First-principles data

hexagonal copper tantalum oxide (Cu₃Ta₇O₁₉) [#176] / DFT-r2SCAN / density 8.61 g/cm³ / energy above the lowest-energy combination of other phases 20 meV per atom / atomization energy per atom 6.86 eV/atom